Simulation summary

r²SCAN run on Bi at the Σ9 symmetric tilt boundary with GB plane (114) and tilt axis [1-10] in bcc Mo, substituting for Mo 2.1 Å from the boundary plane, one solute atom per 0.84 nm² (remark: this method missed its lab check) finished: E_seg relative to a substitutional site in bulk Mo (negative if bound) = -1.15 eV